Calculated properties

Compound & System & Theory & Remark & Ionisation energy (from the bulk band edge, mean of both faces) [eV] \\
\hline
freestanding (100) film of orthorhombic TiO2 (brookite, space group Pbca) with a thickness of 6 cation layers & hkl relative to a 9.2 Å × 5.4 Å × 5.1 Å cell, unpassivated & one-shot HSE06 on r2SCAN+rVV10 orbitals and geometries & this method missed its lab check; the k-mesh can miss a band edge & 8.72 \\